MS1 gives hexagonal In1 Y1 Zr1 (P6_3/mmc, No. 194) (on the lattice of ScZrIn) a density of states within about 0.2 eV of the Fermi energy of 1.266 states/eV per atom.